Relaxed structures from a DFT study of Ge on Hf's site at the I2 stacking fault on (0001) in Hf (P63/mmc)

They can include metastable forms and reference structures, such as a clean host or a free molecule. Learned potentials proposed many of the starting structures, and made any amorphous part.

A guest at one site (GeHf119), relaxed in r2SCAN:
120
Lattice="9.5955 -5.54 0 0 11.08 0 -1.5993 -0.9233 25.3368" pbc="T T T"
Hf 6.401 -3.695 2.477
Hf 1.598 -0.923 2.488
Hf 4.798 -0.917 2.484
Hf 7.992 -0.927 2.483
Hf 0 1.846 2.488
Hf 3.195 1.845 2.476
Hf 6.403 1.844 2.483
Hf 1.605 4.614 2.484
Hf 4.798 4.623 2.483
Hf 7.997 4.617 2.489
Hf 0 7.391 2.477
Hf 3.193 7.384 2.483
Hf 4.792 -2.767 4.993
Hf 8.001 -2.773 5.011
Hf 0 0 5.045
Hf 3.194 -0.004 5.013
Hf 6.396 0 5.015
Hf 1.594 2.768 5.013
Hf 4.803 2.773 4.992
Hf 7.995 2.775 5.012
Hf -0.001 5.533 4.993
Hf 3.198 5.539 5.015
Hf 6.4 5.536 5.012
Hf 1.599 8.315 5.011
Hf 6.359 -3.671 7.505
Hf 4.78 -0.919 7.54
Hf 8.002 -0.941 7.539
Hf 3.238 1.869 7.505
Hf 6.411 1.861 7.539
Hf 1.594 4.599 7.54
Hf 4.817 4.621 7.539
Hf 0 7.343 7.505
Hf 3.186 7.401 7.539
Hf 1.554 -0.898 7.569
Hf 0 1.795 7.569
Hf 8.041 4.643 7.568
Hf 4.799 -2.772 10.079
Hf 8.01 -2.811 10.065
Ge 0.001 0 10.114
Hf 3.151 0.005 10.066
Hf 6.396 -0.001 10.071
Hf 1.579 2.727 10.066
Hf 4.794 2.768 10.079
Hf 8.025 2.807 10.065
Hf -0.001 5.542 10.079
Hf 3.198 5.539 10.071
Hf 6.443 5.546 10.065
Hf 1.571 8.343 10.065
Hf 8.02 -4.628 12.596
Hf 6.428 -1.854 12.627
Hf 1.58 0.912 12.597
Hf 4.777 0.903 12.626
Hf 7.99 0.953 12.627
Hf 3.171 3.685 12.626
Hf 4.821 6.443 12.627
Hf 1.609 6.493 12.627
Hf 0.002 9.259 12.596
Hf 3.25 -1.874 12.666
Hf 6.349 3.666 12.667
Hf 0.002 3.751 12.666
Hf 6.418 -3.707 15.15
Hf 1.593 -0.92 15.152
Hf 4.808 -0.929 15.181
Hf 7.996 -0.912 15.182
Hf 0 1.84 15.152
Hf 3.176 1.834 15.152
Hf 6.386 1.839 15.181
Hf 1.599 4.628 15.181
Hf 4.786 4.611 15.181
Hf 8.002 4.62 15.152
Hf -0.001 7.412 15.15
Hf 3.209 7.381 15.182
Hf 8 -4.617 17.702
Hf 3.196 -1.843 17.717
Hf 6.397 -1.849 17.71
Hf 1.598 0.922 17.702
Hf 4.797 0.925 17.71
Hf 7.999 0.925 17.71
Hf 0.002 3.689 17.717
Hf 3.2 3.692 17.71
Hf 6.401 3.696 17.717
Hf 1.597 6.465 17.71
Hf 4.801 6.465 17.71
Hf 0.001 9.236 17.702
Hf 6.397 -3.694 20.229
Hf 1.598 -0.923 20.234
Hf 4.797 -0.924 20.233
Hf 7.996 -0.925 20.23
Hf 0 1.846 20.234
Hf 3.197 1.846 20.228
Hf 6.396 1.846 20.232
Hf 1.598 4.616 20.233
Hf 4.797 4.616 20.232
Hf 7.996 4.616 20.232
Hf -0.001 7.387 20.229
Hf 3.197 7.387 20.23
Hf 7.996 -4.617 22.763
Hf 3.199 -1.847 22.766
Hf 6.398 -1.846 22.765
Hf 1.601 0.924 22.761
Hf 4.798 0.924 22.765
Hf 7.997 0.922 22.762
Hf 0 3.694 22.766
Hf 3.199 3.693 22.765
Hf 6.398 3.694 22.768
Hf 1.6 6.464 22.765
Hf 4.797 6.464 22.762
Hf -0.001 9.234 22.763
Hf 6.396 -3.694 25.287
Hf 1.598 -0.924 25.289
Hf 4.797 -0.924 25.289
Hf 7.996 -0.923 25.288
Hf -0.001 1.846 25.289
Hf 3.198 1.847 25.288
Hf 6.396 1.846 25.288
Hf 1.598 4.616 25.289
Hf 4.797 4.616 25.288
Hf 7.996 4.616 25.291
Hf -0.001 7.386 25.287
Hf 3.198 7.386 25.288

A guest at one site (GeHf119), relaxed in r2SCAN:
120
Lattice="9.5955 -5.54 0 0 11.08 0 -1.5993 -0.9233 25.3368" pbc="T T T"
Hf 6.399 -3.692 2.494
Hf 1.611 -0.914 2.492
Hf 4.788 -0.914 2.491
Hf 8.004 -0.926 2.48
Hf 3.199 1.847 2.523
Hf 0.014 1.852 2.492
Hf 6.387 1.852 2.491
Hf 1.603 4.604 2.491
Hf 4.797 4.605 2.491
Hf 7.991 4.613 2.48
Hf 0.002 7.388 2.494
Hf 3.2 7.395 2.48
Hf 8.022 -2.786 5.001
Hf 4.798 -2.741 5
Hf -0.043 -0.025 4.984
Hf 3.198 0.049 5.043
Hf 6.438 -0.025 4.985
Hf 1.642 2.745 5.043
Hf 4.755 2.745 5.042
Hf 7.97 2.754 5.001
Hf 0.026 5.526 5
Hf 6.37 5.525 5.001
Hf 3.198 5.588 4.985
Hf 1.598 8.34 5.001
Hf 6.398 -3.692 7.522
Hf 1.578 -0.873 7.523
Hf 4.821 -0.874 7.522
Hf 8.038 -0.946 7.533
Hf 0.033 1.803 7.523
Hf 6.365 1.803 7.521
Hf 1.653 4.612 7.522
Hf 4.744 4.611 7.521
Hf 7.956 4.594 7.532
Hf 0.001 7.387 7.522
Hf 3.2 7.434 7.533
Ge 3.197 1.846 7.569
Hf 3.198 0.028 10.026
Hf 1.624 2.755 10.026
Hf 4.772 2.755 10.026
Hf 8.016 -2.798 10.072
Hf 4.81 -2.739 10.072
Hf -0.056 -0.032 10.087
Hf 6.45 -0.032 10.086
Hf 7.974 2.742 10.071
Hf 0.033 5.535 10.072
Hf 6.361 5.534 10.071
Hf 3.197 5.602 10.086
Hf 1.585 8.341 10.072
Hf 7.984 -4.622 12.643
Hf 6.408 -1.853 12.643
Hf 3.198 -1.822 12.599
Hf 1.602 0.925 12.596
Hf 4.794 0.925 12.595
Hf 8.008 0.917 12.643
Hf 0.022 3.681 12.599
Hf 3.199 3.69 12.595
Hf 6.377 3.682 12.599
Hf 1.599 6.476 12.643
Hf 4.798 6.476 12.643
Hf -0.011 9.225 12.643
Hf 6.396 -3.694 15.192
Hf 1.599 -0.921 15.168
Hf 4.795 -0.92 15.168
Hf 8.005 -0.929 15.18
Hf 0.002 1.845 15.168
Hf 3.197 1.846 15.153
Hf 6.392 1.845 15.168
Hf 1.601 4.613 15.168
Hf 4.794 4.613 15.168
Hf 7.986 4.611 15.18
Hf -0.002 7.386 15.192
Hf 3.197 7.397 15.18
Hf 8 -4.617 17.715
Hf 3.199 -1.845 17.71
Hf 6.397 -1.844 17.715
Hf 1.601 0.925 17.706
Hf 4.798 0.925 17.707
Hf 7.994 0.923 17.716
Hf 0.001 3.693 17.71
Hf 3.2 3.692 17.707
Hf 6.398 3.694 17.709
Hf 1.602 6.462 17.715
Hf 4.797 6.462 17.716
Hf 0.001 9.236 17.715
Hf 6.396 -3.693 20.239
Hf 1.599 -0.921 20.235
Hf 4.797 -0.923 20.233
Hf 7.996 -0.925 20.238
Hf 0.001 1.845 20.235
Hf 3.197 1.846 20.234
Hf 6.395 1.847 20.235
Hf 1.6 4.616 20.233
Hf 4.796 4.615 20.235
Hf 7.994 4.615 20.237
Hf 0 7.386 20.239
Hf 3.197 7.387 20.238
Hf 7.998 -4.615 22.769
Hf 3.199 -1.846 22.768
Hf 6.397 -1.846 22.77
Hf 1.6 0.924 22.769
Hf 4.799 0.925 22.768
Hf 7.997 0.925 22.769
Hf 0.001 3.693 22.768
Hf 3.2 3.693 22.768
Hf 6.399 3.694 22.769
Hf 1.6 6.463 22.77
Hf 4.8 6.463 22.769
Hf 0.003 9.234 22.769
Hf 3.202 -3.69 25.292
Hf 6.398 -3.698 25.293
Hf -1.596 -0.921 25.29
Hf 1.599 -0.922 25.297
Hf 4.794 -0.922 25.29
Hf 0.001 1.846 25.297
Hf 3.197 1.846 25.297
Hf 6.396 1.842 25.292
Hf -1.595 4.618 25.292
Hf 1.599 4.612 25.29
Hf 4.793 4.618 25.292
Hf -0.004 7.39 25.293

A guest at one site (GeHf119), relaxed in r2SCAN:
120
Lattice="9.5955 -5.54 0 0 11.08 0 -1.5993 -0.9233 25.3368" pbc="T T T"
Hf 6.397 -3.692 2.476
Hf 1.597 -0.855 2.474
Hf 4.801 -0.857 2.474
Hf 8.02 -0.936 2.474
Hf 0.058 1.811 2.474
Ge 3.197 1.846 2.474
Hf 6.339 1.811 2.474
Hf 1.659 4.586 2.474
Hf 4.738 4.585 2.474
Hf 7.973 4.603 2.473
Hf 0.001 7.386 2.476
Hf 3.199 7.414 2.474
Hf 8.027 -2.787 4.98
Hf 4.795 -2.735 4.981
Hf -0.042 -0.024 5.004
Hf 6.436 -0.024 5.005
Hf 3.197 0.052 4.955
Hf 1.644 2.743 4.955
Hf 4.752 2.743 4.955
Hf 7.963 2.752 4.98
Hf 0.029 5.52 4.981
Hf 6.365 5.52 4.98
Hf 3.197 5.585 5.005
Hf 1.6 8.345 4.98
Hf 6.398 -3.693 7.504
Hf 1.61 -0.915 7.512
Hf 4.789 -0.915 7.513
Hf 8.004 -0.927 7.52
Hf 3.199 1.847 7.486
Hf 0.012 1.851 7.512
Hf 6.388 1.852 7.512
Hf 1.602 4.605 7.513
Hf 4.798 4.607 7.512
Hf 7.99 4.613 7.52
Hf 0.001 7.387 7.504
Hf 3.199 7.395 7.52
Hf 4.801 -2.773 10.063
Hf 7.992 -2.772 10.062
Hf 0 0 10.069
Hf 3.199 0 10.063
Hf 6.396 0 10.068
Hf 1.599 2.77 10.063
Hf 4.797 2.77 10.062
Hf 8 2.768 10.063
Hf -0.001 5.544 10.063
Hf 3.198 5.539 10.068
Hf 6.397 5.544 10.063
Hf 1.595 8.307 10.062
Hf 7.997 -4.616 12.633
Hf 3.199 -1.846 12.633
Hf 6.398 -1.846 12.633
Hf 1.599 0.923 12.635
Hf 4.799 0.924 12.636
Hf 7.996 0.923 12.634
Hf 0.001 3.693 12.633
Hf 3.199 3.694 12.636
Hf 6.398 3.694 12.633
Hf 1.6 6.464 12.633
Hf 4.798 6.463 12.634
Hf 0.001 9.233 12.633
Hf 6.396 -3.693 15.184
Hf 1.599 -0.924 15.183
Hf 4.797 -0.925 15.181
Hf 7.994 -0.924 15.183
Hf -0.001 1.847 15.183
Hf 3.197 1.846 15.184
Hf 6.397 1.847 15.183
Hf 1.597 4.617 15.181
Hf 4.798 4.616 15.183
Hf 7.995 4.616 15.182
Hf 0 7.386 15.184
Hf 3.197 7.385 15.183
Hf 7.997 -4.615 17.723
Hf 3.199 -1.847 17.723
Hf 6.398 -1.846 17.724
Hf 1.6 0.924 17.724
Hf 4.8 0.924 17.723
Hf 7.998 0.924 17.724
Hf 0 3.694 17.723
Hf 3.2 3.695 17.723
Hf 6.399 3.694 17.724
Hf 1.601 6.464 17.724
Hf 4.799 6.464 17.724
Hf 0.001 9.233 17.723
Hf 6.396 -3.697 20.247
Hf 1.599 -0.925 20.247
Hf 4.794 -0.922 20.242
Hf 7.998 -0.921 20.247
Hf -0.002 1.847 20.247
Hf 3.198 1.847 20.247
Hf 6.397 1.842 20.247
Hf 1.598 4.613 20.242
Hf 4.794 4.619 20.247
Hf 7.999 4.618 20.243
Hf -0.004 7.388 20.247
Hf 3.201 7.388 20.247
Hf 8.009 -4.612 22.78
Hf 6.406 -1.851 22.773
Hf 3.19 -1.838 22.78
Hf 1.599 0.923 22.804
Hf 4.789 0.928 22.78
Hf 7.998 0.924 22.791
Hf 0.003 3.682 22.78
Hf 3.198 3.683 22.78
Hf 6.389 3.689 22.773
Hf 1.601 6.473 22.773
Hf 4.799 6.464 22.791
Hf 0.01 9.242 22.78
Hf 3.198 -3.656 25.298
Hf 6.43 -3.712 25.298
Hf 1.598 -0.871 25.322
Hf 4.836 -0.946 25.273
Hf 0.045 1.82 25.322
Hf 3.153 1.82 25.321
Hf 6.364 1.827 25.298
Hf -1.567 4.597 25.298
Hf 4.764 4.597 25.298
Hf 7.956 4.593 25.272
Hf 1.598 4.661 25.273
Hf 0 7.424 25.298

A guest at one site (GeHf119), relaxed in r2SCAN:
120
Lattice="9.5955 -5.54 0 0 11.08 0 -1.5993 -0.9233 25.3368" pbc="T T T"
Hf 1.555 -0.897 2.437
Hf 0.001 1.796 2.437
Hf 8.041 4.642 2.438
Hf 6.359 -3.67 2.485
Hf 7.998 -0.959 2.461
Hf 4.766 -0.906 2.46
Hf 3.239 1.87 2.486
Hf 6.429 1.867 2.46
Hf 1.598 4.581 2.46
Hf 4.831 4.634 2.46
Hf 0.001 7.342 2.485
Hf 3.169 7.406 2.461
Hf 4.788 -2.766 4.985
Hf 8.003 -2.777 4.976
Hf 0 0 4.952
Hf 3.188 -0.004 4.976
Hf 6.395 -0.001 4.968
Hf 1.59 2.763 4.976
Hf 4.806 2.775 4.985
Hf 7.997 2.779 4.976
Hf -0.001 5.529 4.985
Hf 3.197 5.539 4.968
Hf 6.405 5.536 4.976
Hf 1.596 8.32 4.976
Hf 6.401 -3.694 7.523
Hf 1.602 -0.924 7.517
Hf 4.8 -0.918 7.519
Hf 7.993 -0.924 7.52
Hf 0.001 1.849 7.517
Hf 3.196 1.845 7.522
Hf 6.401 1.844 7.52
Hf 1.605 4.616 7.519
Hf 4.797 4.622 7.52
Hf 7.995 4.616 7.517
Hf 0.001 7.391 7.523
Hf 3.196 7.384 7.52
Hf 4.799 -2.771 10.068
Hf 7.997 -2.77 10.067
Hf -0.001 0 10.066
Hf 3.199 -0.001 10.067
Hf 6.397 -0.001 10.068
Hf 1.599 2.771 10.067
Hf 4.793 2.767 10.067
Hf 7.994 2.769 10.067
Hf -0.001 5.542 10.068
Hf 3.198 5.54 10.068
Hf 6.395 5.539 10.067
Hf 1.599 8.31 10.067
Hf 7.997 -4.618 12.639
Hf 3.201 -1.848 12.639
Hf 6.397 -1.846 12.639
Hf 1.599 0.923 12.636
Hf 4.797 0.924 12.639
Hf 7.997 0.923 12.638
Hf 0 3.696 12.639
Hf 3.199 3.693 12.639
Hf 6.398 3.694 12.641
Hf 1.6 6.463 12.639
Hf 4.798 6.464 12.638
Hf 0 9.235 12.639
Hf 6.396 -3.694 15.187
Hf 1.599 -0.924 15.188
Hf 4.797 -0.924 15.189
Hf 7.995 -0.924 15.189
Hf -0.001 1.846 15.188
Hf 3.197 1.846 15.188
Hf 6.395 1.845 15.188
Hf 1.598 4.616 15.189
Hf 4.795 4.615 15.188
Hf 7.995 4.616 15.187
Hf -0.001 7.386 15.187
Hf 3.197 7.385 15.189
Hf 7.997 -4.616 17.73
Hf 3.2 -1.842 17.729
Hf 6.394 -1.848 17.729
Hf 1.597 0.922 17.725
Hf 4.802 0.921 17.729
Hf 7.997 0.927 17.725
Hf 0.005 3.692 17.729
Hf 3.199 3.698 17.729
Hf 6.398 3.694 17.73
Hf 1.597 6.462 17.729
Hf 4.802 6.462 17.725
Hf 0.001 9.234 17.73
Hf 7.995 -0.933 20.245
Hf 3.206 1.851 20.245
Hf 3.19 7.391 20.245
Hf 6.405 -3.702 20.252
Hf 1.587 -0.928 20.253
Hf 4.797 -0.924 20.263
Hf -0.01 1.838 20.253
Hf 6.398 1.857 20.253
Hf 1.598 4.616 20.263
Hf 4.807 4.612 20.253
Hf 7.996 4.616 20.277
Hf -0.003 7.398 20.252
Hf 7.998 -4.67 22.802
Hf 6.399 -1.884 22.778
Hf 3.166 -1.828 22.779
Hf 1.64 0.947 22.754
Hf 4.832 0.944 22.779
Hf 7.997 0.879 22.754
Hf 0 3.656 22.779
Hf 3.234 3.713 22.779
Hf 6.444 3.721 22.802
Hf 1.568 6.484 22.778
Hf 4.76 6.486 22.754
Hf -0.045 9.261 22.802
Hf 6.395 -3.761 25.284
Hf 1.54 -0.887 25.284
Hf 4.798 -0.924 25.283
Hf 7.996 -0.949 25.283
Hf 0.002 1.777 25.284
Hf 3.221 1.859 25.283
Hf 6.458 1.88 25.285
Hf 1.598 4.617 25.283
Ge 7.997 4.617 25.288
Hf 4.858 4.653 25.285
Hf -0.06 7.418 25.284
Hf 3.176 7.399 25.283
